SevenNet-l3i5 (machine-learned potential) predicts that cubic AlH6LiTl2 [Fm-3m, #225] has a ΔH_f of 0.1 eV atom⁻¹.
GGA-PBEsol gives monoclinic AlGaIn4P6 [Cm, #8] (at the lattice parameters of In4GaAlAs6) an electron band mass of 0.03 m0.
r²SCAN predicts that hexagonal Ga5La3Pd [P-62m, #189] has a ρ_calc of 7.085 g cm⁻³, a nearest-neighbor distance averaged over all atoms of 2.871 Å, a unit-cell parameter a of 7.253 Å, a c-axis lattice parameter of 4.484 Å and an average of the 9 shortest interatomic distances from the Pd site of 2.858 Å.
r2SCAN+D3(BJ) predicts that In2AlTeSe2 [Cm] (-3% biaxial strain in the (001) plane) has an electron band mass of 0.39 m0.
PET-OMat-S (machine-learned potential) gives Sr2Cu2SnSe5 [C2/m] a B_0 of 48 GPa.
rVV10 predicts that rhombohedral Sc6SnTe10 [R-3m, #166] ((0001) plane strained biaxially by +3%) has a theoretical bandgap of 0.4 eV.
MACE-MPA-0 (machine-learned potential) predicts that tetragonal NbV8 [I4/mmm, #139] has a B_0 of 168 GPa.
PET-MAD-S 1.6 (machine-learned potential) gives LiYTi2O6 [R3] (+0.5% uniaxial strain along [11-20]) a volume of 11 Å³ per atom.